Calculated properties

formula; system; functional; remark; lg(k/s⁻¹) for passage over the barrier from the adsorbed state at 100 °C; lg(k/s⁻¹) for passage over the barrier from the adsorbed state at 200 °C; lg(k/s⁻¹) for passage over the barrier from the adsorbed state at 300 °C; lg(k/s⁻¹) for passage over the barrier from the adsorbed state at 400 °C
(101) face of α-cristobalite (SiO₂) bearing 4.9 single silanols (≡Si–OH) per square nanometre; "reaction O-WF5* + Me2NNH2 → O-WF4(NHNMe2)* + HF (co-reactant's ligand exchange; following O-H* + WF6 → O-WF5* + HF; the grafted W is bonded to one O of the surface), 1.63 nm² cell"; transition-state theory on RPBE//r2SCAN+rVV10; r2SCAN+rVV10 missed its lab check on barriers; -12.7; -7.8; -4.6; -2.4